Calculated properties

Formula & System & Method & Remark & Thermochemical threshold E_th(0 K) [eV] \\
\hline
gas-phase dissociative ionization e⁻ + Hf(MeCp)2Me(OMe) → Hf(MeCp)2(OMe)⁺ + CH3 + 2 e⁻ & - & ωB97M-V//ωB97X-D3(BJ) & not checked against measurements & 8.11 \\
gas-phase ion-pair production with cation rearrangement (e⁻ + C2H5F → CH2FCH2⁺ + H⁻ + e⁻) & parent molecule: fluoroethane & PBE0-D3(BJ)//ωB97X-D3(BJ) & not checked against measurements & 11.34 \\
the gas-phase dissociative electron attachment e⁻ + SiHClBrI → SiHClI + Br⁻ & - & r2SCAN-D4//ωB97X-D3(BJ) & not checked against measurements & 0.44 \\
dissociative attachment process e + HfOCl → Cl⁻ + HfO in the gas phase & - & CCSD(T)//ωB97X-D3(BJ) & not checked against measurements & 0.60 \\
electron-induced dipolar dissociation of gaseous Zr(NH2)3 into Zr(NH2)2⁺ and NH2⁻ & - & ωB97M-V//ωB97X-D3(BJ) & not checked against measurements & 9.79 \\
gas-phase dissociative ionization e⁻ + SiH2(iPr) → SiH(iPr)⁺ + H + 2 e⁻ & - & CCSD(T)//ωB97X-D3(BJ) & not checked against measurements & 10.85 \\
the gas-phase dissociative ionization e⁻ + B(allyl)Me2 → BMe2⁺ + allyl + 2 e⁻ & - & PBE0-D3(BJ)//ωB97X-D3(BJ) & not checked against measurements & 9.63 \\
gas-phase dissociative ionization e⁻ + SnMe3(OSiH3) → SnMe2(OSiH3) + CH3⁺ + 2 e⁻ & - & r2SCAN-D4//ωB97X-D3(BJ) & not checked against measurements & 12.81 \\
gas-phase ion-pair formation e⁻ + AlMe(NH2) → AlMe⁺ + NH2⁻ + e⁻ & - & PBE0-D3(BJ)//ωB97X-D3(BJ) & not checked against measurements & 10.13 \\
the gas-phase dissociative electron attachment e⁻ + ZrH2Cl → ZrH2 + Cl⁻ & - & ωB97M-V//ωB97X-D3(BJ) & not checked against measurements; a structure keeps a stray imaginary mode & 1.77 \\
gas-phase ion-pair dissociation e⁻ + B2Br4 → BBr2BBr⁺ + Br⁻ + e⁻ & parent molecule: diboron tetrabromide & CCSD(T)//ωB97X-D3(BJ) & not checked against measurements & 8.06 \\
the gas-phase ion-pair formation e⁻ + NiCl2(NH3) → NiCl(NH3)⁺ + Cl⁻ + e⁻ & - & CCSD(T)//ωB97X-D3(BJ) & not checked against measurements & 7.67 \\
gas-phase dissociative electron attachment e⁻ + CH2Ph → C7H6 (SMILES [CH]c1ccccc1) + H⁻ & parent molecule: benzyl radical & PBE0-D3(BJ)//ωB97X-D3(BJ) & not checked against measurements; a ground state's spin is unsure & 4.01 \\
gas-phase dissociative electron attachment e⁻ + ZrCp(NH2)2 → ZrCp(NH2)⁻ + NH2 & - & PBE0-D3(BJ)//ωB97X-D3(BJ) & not checked against measurements; a ground state's spin is unsure & 3.92 \\
gas-phase ion-pair dissociation e⁻ + TaI4 → TaI3⁺ + I⁻ + e⁻ & - & CCSD(T)//ωB97X-D3(BJ) & not checked against measurements & 7.03 \\
the gas-phase dissociative electron attachment e⁻ + ZrCl(NMe2) → Zr(NMe2)⁻ + Cl & - & r2SCAN-D4//ωB97X-D3(BJ) & not checked against measurements; a ground state's spin is unsure & 4.92 \\
gas-phase ion-pair formation e⁻ + AlHMeCl → AlHCl⁺ + CH3⁻ + e⁻ & - & ωB97M-V//ωB97X-D3(BJ) & not checked against measurements & 10.88 \\
gas-phase ion-pair formation e⁻ + HfMe(OMe) → Hf(OMe)⁺ + CH3⁻ + e⁻ & - & ωB97M-V//ωB97X-D3(BJ) & not checked against measurements & 8.99 \\
the gas-phase dissociative ionization e⁻ + SiF → Si + F⁺ + 2 e⁻ & - & CCSD(T)//ωB97X-D3(BJ) & not checked against measurements & 23.37 \\
O⁺ fragment ion production via e⁻ + WO2(NH2)2 → WO(NH2)2 + O⁺ + 2e⁻ in the gas phase & - & PBE0-D3(BJ)//ωB97X-D3(BJ) & not checked against measurements & 20.99 \\
gas-phase ion-pair dissociation e⁻ + ScCl2I → ScClI⁺ + Cl⁻ + e⁻ & - & CCSD(T)//ωB97X-D3(BJ) & not checked against measurements & 8.72 \\
Cl⁺ fragment ion production via e⁻ + ZrCl2I → ZrClI + Cl⁺ + 2e⁻ in the gas phase & - & CCSD(T)//ωB97X-D3(BJ) & not checked against measurements & 18.15 \\
gas-phase dissociative ionization e⁻ + GeMe2(NH2)2 → GeMe2(NH2) + NH2⁺ + 2 e⁻ & - & r2SCAN-D4//ωB97X-D3(BJ) & not checked against measurements & 14.54 \\
F⁺ fragment ion production via e⁻ + RuFCl3 → RuCl3 + F⁺ + 2e⁻ in the gas phase & - & B2GP-PLYP-D3(BJ)//ωB97X-D3(BJ) & not checked against measurements; a ground state's spin is unsure & 20.66 \\